AsH₃/β-Si₃N₄(0001) with 6.0 F nm⁻² and 6.0 NH nm⁻² (molecularly adsorbed at 0.67 per nm²) was studied in r2SCAN+rVV10 (remark: not checked against measurements), where its ΔE_ads (negative means binding) equals -0.28 eV.
Substitutional Fe on the W site at the 1/2⟨111⟩ screw dislocation in tungsten in Im-3m (1/2⟨111⟩ dislocation, line along ⟨111⟩, one defect every 8.2 Å along the dislocation) was studied in DFT (PBEsol) (remark: the same calculation in r2SCAN missed its lab check), where its defect–dislocation binding energy, positive for attraction equals 0.58 eV.